DFT results

Within r²SCAN+rVV10, a (10$\bar{1}$2) slab of hexagonal Th$_{2}$PtAs$_{2}$ (thorium platinum arsenide) (P6$_{3}$/mmc) is found to have a surface energy per unit area of 1.47 J/m².

Within r²SCAN+rVV10, tetragonal CsI$_{2}$F (111) (P4/mmm) is found to have a surface energy per unit area of 0.18 J/m².

Within r2SCAN meta-GGA, rhombohedral gallium(II) sulfide (11$\bar{2}$0) (R3m) is found to have a surface energy per unit area of 0.81 J/m².

Within r2SCAN meta-GGA, a (20$\bar{1}$) slab of monoclinic NaAgGa$_{2}$O$_{4}$ (sodium silver gallium oxide) (P2$_{1}$) is found to have a surface energy per unit area of 1.10 J/m².

rhombohedral tellurium trioxide (01$\bar{1}$5) (R$\bar{3}$c) was studied in r2SCAN meta-GGA, where its surface energy per unit area equals 1.56 J/m².

Within r2SCAN meta-GGA, a (010) slab of monoclinic CsKTiO$_{3}$ (cesium potassium titanium oxide) (C2/c) is found to have a surface energy per unit area of 0.40 J/m².

The (001) surface of Ba3Sb2S7 (C2/c) was studied in r²SCAN+rVV10, where its surface energy per unit area equals 0.37 J/m².

Within r²SCAN+rVV10, a (110) slab of tetragonal AgMg$_{2}$InTe$_{4}$ (silver magnesium indium telluride) (I$\bar{4}$2m) is found to have a surface energy per unit area of 0.43 J/m².

Within r2SCAN meta-GGA, a (10$\bar{1}$2) slab of hexagonal InZr$_{4}$N$_{3}$ (indium zirconium nitride) (P6$_{3}$/mmc) is found to have a surface energy per unit area of 1.94 J/m².

hexagonal Mn-Be compound MnBe$_{2}$ (11$\bar{2}$0) (P6$_{3}$/mmc) was studied in r2SCAN meta-GGA, where its surface energy per unit area equals 2.83 J/m².

A (001) slab of triclinic Hf$_{3}$SnO$_{8}$ (hafnium tin oxide) (P$\bar{1}$) was studied in r2SCAN meta-GGA, where its surface energy per unit area equals 1.47 J/m².

Within r2SCAN meta-GGA, tetragonal Fe-Co-Ga compound Fe$_{3}$Co$_{4}$Ga (112) (P4/mmm) is found to have a surface energy per unit area of 2.51 J/m².

The (130) surface of InAlTe3 (Cc) was studied in r2SCAN meta-GGA (remark: perhaps lowered by a distortion), where its surface energy per unit area equals 0.40 J/m².

trigonal AlSiO$_{3}$ (10$\bar{1}$2) (P$\bar{3}$1m) was studied in r²SCAN+rVV10, where its surface energy per unit area equals 2.05 J/m².

Within r²SCAN+rVV10, tetragonal ordered In$_{0.5}$Ga$_{0.5}$Bi (211) (I$\bar{4}$2d) is found to have a surface energy per unit area of 0.52 J/m².

hexagonal Ti$_{2}$CAs (0001) (P6$_{3}$/mmc) was studied in r2SCAN meta-GGA, where its surface energy per unit area equals 1.63 J/m².

Within r2SCAN meta-GGA, a (21$\bar{3}$0) slab of hexagonal InAl$_{2}$N$_{3}$ (indium aluminum nitride) (P6$_{3}$mc) is found to have a surface energy per unit area of 1.68 J/m².

A (10$\bar{1}$0) slab of hexagonal Zr$_{2}$Fe$_{3}$Ge (zirconium iron germanide) (P6$_{3}$/mmc) was studied in r2SCAN meta-GGA, where its surface energy per unit area equals 2.24 J/m².

tetragonal ordered CdTe$_{0.2}$S$_{0.8}$ (100) (I$\bar{4}$m2) was studied in r²SCAN+rVV10, where its surface energy per unit area equals 0.51 J/m².

cubic La-Y-Al compound LaYAl$_{4}$ (210) (F$\bar{4}$3m) was studied in r2SCAN meta-GGA, where its surface energy per unit area equals 1.31 J/m².

trigonal tin sesquisulfide (0001) (P$\bar{3}$m1) was studied in r²SCAN+rVV10, where its surface energy per unit area equals 0.16 J/m².

Within r2SCAN meta-GGA, a (112) slab of tetragonal HfZrTi$_{2}$Sb$_{2}$ (hafnium zirconium titanium antimonide) (I4mm) is found to have a surface energy per unit area of 1.30 J/m².

The (130) surface of RbAuS (Cmcm) was studied in r²SCAN+rVV10, where its surface energy per unit area equals 0.40 J/m².

Within GGA-PBEsol, a (001) slab of tetragonal La$_{2}$Te (lanthanum telluride) (I4/mmm) is found to have a surface energy per unit area of 0.77 J/m².

The (010) surface of Mo5Cr11 (Pm) was studied in r²SCAN+rVV10, where its surface energy per unit area equals 3.03 J/m².

monoclinic Sc$_{2}$GeO$_{5}$ (023) (C2/c) was studied in r²SCAN+rVV10, where its surface energy per unit area equals 1.33 J/m².

The (01-2) surface of P (P-1) was studied in r²SCAN+rVV10, where its surface energy per unit area equals 0.16 J/m².

Within r²SCAN+rVV10, a (010) slab of monoclinic HgCd$_{2}$S$_{3}$ (mercury cadmium sulfide) (Cc) is found to have a surface energy per unit area of 0.47 J/m².

Within r2SCAN meta-GGA, hexagonal Sr-Pd-Ga compound Sr$_{2}$PdGa$_{3}$ (0001) (P$\bar{6}$m2) is found to have a surface energy per unit area of 0.93 J/m².

tetragonal Y-Cu-Zn compound YCu$_{4}$Zn$_{2}$ (211) (I4/mmm) was studied in r2SCAN meta-GGA, where its surface energy per unit area equals 1.45 J/m².

Within r²SCAN+rVV10, triclinic PdTeCl$_{2}$ (001) (P$\bar{1}$) is found to have a surface energy per unit area of 0.16 J/m².

A (01$\bar{1}$2) slab of rhombohedral Zn$_{3}$Al$_{2}$S$_{6}$ (zinc aluminum sulfide) (R3) was studied in r²SCAN+rVV10, where its surface energy per unit area equals 0.87 J/m².